Simulation summary

* CaCuBi [#216]: PBEsol density of states within about 0.2 eV of the Fermi level 0.074 states/eV per atom, shear modulus (Hill average) 34.27 GPa, Young's modulus (Hill average) 85.07 GPa, energy relative to the P63/mmc structure -4.77 meV/atom, Poisson's ratio (Hill average) 0.241, longitudinal speed of sound in a polycrystal 3.711 km/s
* SrCa3Ir2Ag2N2 [Fmmm]: vdW-DF2 density of states within about 0.2 eV of the Fermi level 0.418 states/eV per atom